Calculated properties

r²SCAN gives EuTaO4 (C2/c) a shortest Ta–O distance of 1.86 Å and a shortest Eu–O distance of 2.35 Å. r²SCAN+rVV10 predicts that SiS2-type BeBr2 has a shortest Be–Br distance of 2.19 Å. r²SCAN+rVV10 gives tetragonal ordered Mg0.2Hg0.4Cd0.4Te (I-4m2, #119) a shortest Mg–Te distance of 2.79 Å, a shortest Cd–Te distance of 2.82 Å and a shortest Hg–Te distance of 2.82 Å. r²SCAN gives tetragonal MgBeSi2P4 (I-4, #82) a shortest Be–P distance of 2.23 Å, a shortest Si–P distance of 2.25 Å and a shortest Mg–P distance of 2.47 Å. r²SCAN gives orthorhombic TaO(AsO4) (Pnma, #62) a shortest As–O distance of 1.66 Å and a shortest Ta–O distance of 1.90 Å. r²SCAN gives AgTaS3 (Cmcm) a shortest Ag–S distance of 2.44 Å and a shortest Ta–S distance of 2.53 Å. r²SCAN gives tetragonal Ag2MgO4 (I4_1/a, #88) a shortest Ag–O distance of 1.99 Å and a shortest Mg–O distance of 2.15 Å. r²SCAN gives orthorhombic Mg3MnN4 (Pmn2_1, #31) a shortest Mn–N distance of 1.71 Å and a shortest Mg–N distance of 2.03 Å. r²SCAN+rVV10 predicts that rock-salt PuTe has a shortest Pu–Te distance of 3.15 Å. r²SCAN+U predicts that rhombohedral ZnMn3Fe8O16 (R3m, #160) has a shortest Zn–O distance of 1.98 Å, a shortest Mn–O distance of 2.00 Å and a shortest Fe–O distance of 2.03 Å. r²SCAN gives Nb2Se3 (P21/m) a shortest Nb–Se distance of 2.51 Å. r²SCAN gives laurite (RuS2) a shortest S–S distance of 2.19 Å and a shortest Ru–S distance of 2.36 Å. r²SCAN+U predicts that monoclinic Na2Fe(SO4)F3 (P2_1/m, #11) has a shortest S–O distance of 1.45 Å, a shortest Fe–F distance of 1.91 Å and a shortest Na–F distance of 2.26 Å. r²SCAN gives Hg2PdF8 (C2/m) a shortest Pd–F distance of 1.91 Å and a shortest Hg–F distance of 2.23 Å. r²SCAN predicts that hexagonal LaAg3Al2 (P6/mmm, #191) has a shortest Ag–Al distance of 2.70 Å and a shortest La–Al distance of 3.31 Å. r²SCAN+U predicts that orthorhombic Ca2BiMnO6 (Cmc2_1, #36) has a shortest Mn–O distance of 1.69 Å, a shortest Bi–O distance of 2.20 Å and a shortest Ca–O distance of 2.28 Å. r²SCAN predicts that trigonal Ba3ZrSn2O9 (P-3m1, #164) has a shortest Sn–O distance of 2.06 Å, a shortest Zr–O distance of 2.09 Å and a shortest Ba–O distance of 2.92 Å. r²SCAN+U gives monoclinic Sr3CrTi2O9 (C2/m, #12) a shortest Cr–O distance of 1.89 Å, a shortest Ti–O distance of 1.92 Å and a shortest Sr–O distance of 2.70 Å. r²SCAN+rVV10 predicts that monoclinic Ba3Zn2As4 (C2/m, #12) has a shortest As–As distance of 2.47 Å, a shortest Zn–As distance of 2.56 Å and a shortest Ba–As distance of 3.20 Å. r²SCAN+U+rVV10 predicts that TiOBr (Pmmn) has a shortest Ti–O distance of 1.96 Å and a shortest Ti–Br distance of 2.56 Å. r²SCAN gives MgWO4 (P2/c) a shortest W–O distance of 1.80 Å and a shortest Mg–O distance of 2.05 Å. r²SCAN+rVV10 gives orthorhombic CsCdAuS2 (Cmme, #67) a shortest Au–S distance of 2.32 Å, a shortest Cd–S distance of 2.59 Å and a shortest Cs–S distance of 3.52 Å. r²SCAN gives orthorhombic Sc2ZrN3 (Immm, #71) a shortest Sc–N distance of 2.26 Å and a shortest Zr–N distance of 2.26 Å. r²SCAN+rVV10 gives rhombohedral Sn2(SO4)3 (R-3, #148) a shortest S–O distance of 1.44 Å and a shortest Sn–O distance of 2.03 Å. r²SCAN predicts that tetragonal LiBeAs (P4/nmm, #129) has a shortest Be–As distance of 2.32 Å and a shortest Li–As distance of 2.65 Å. r²SCAN gives tetragonal Ba3Tb2O5Cl2 (I4/mmm, #139) a shortest Tb–O distance of 2.14 Å, a shortest Ba–O distance of 2.75 Å and a shortest Tb–Cl distance of 2.99 Å. r²SCAN+U predicts that monoclinic VP2O7 (P2_1, #4) has a shortest P–O distance of 1.50 Å and a shortest V–O distance of 1.88 Å. r²SCAN gives tetragonal Ba3AlO5 (I4/mcm, #140) a shortest Al–O distance of 1.77 Å and a shortest Ba–O distance of 2.64 Å. r²SCAN+U+rVV10 gives tetragonal Sr3Fe2O5Br2 (I4/mmm, #139) a shortest Fe–O distance of 1.87 Å, a shortest Sr–O distance of 2.53 Å and a shortest Sr–Br distance of 3.12 Å. r²SCAN predicts that hexagonal ordered Cs0.5Li0.5NH2 (P6_222, #180) has a shortest N–H distance of 1.02 Å, a shortest Li–N distance of 2.10 Å and a shortest Cs–N distance of 3.39 Å. r²SCAN+rVV10 predicts that chalcopyrite LiGaTe2 has a shortest Ga–Te distance of 2.62 Å and a shortest Li–Te distance of 2.74 Å. r²SCAN gives melilite-type Nd2Be2SiO7 a shortest Be–O distance of 1.57 Å, a shortest Si–O distance of 1.64 Å and a shortest Nd–O distance of 2.35 Å.